DFT results

trigonal CrTi2N3 [P-3m1], sheared by +4.5% between the [1-100] and [0001] axes; DFT (LDA); D(E) averaged from about 0.2 eV below to about 0.2 eV above EF 0.586 states/eV per atom; spin polarization near EF 26.76 %; maximum local spin moment 1.985 μB
GaFeO3 [Pm-3m]; DFT-PBEsol; D(E) averaged from about 0.2 eV below to about 0.2 eV above EF 0.362 states/eV per atom; spin polarization near EF -21.16 %; maximum local spin moment 2.162 μB [experiment: GaFeO3 (Pc2_1n, Pna21): ordered moment 3.9 μB (for Fe, Fe1 site)]